compound  functional  remark  v_Ag migration energy, [001] direction [eV]  v_Ag migration energy, [1-30] direction [eV]  Ag SIA migration energy along [001] [eV]  Ag SIA migration energy along [1-30] [eV]
boundary self-diffusion in fcc Ag along the Σ5 (310)[001] STGB  r2SCAN meta-GGA  this method missed its lab check  0.30  0.40  0.18  0.40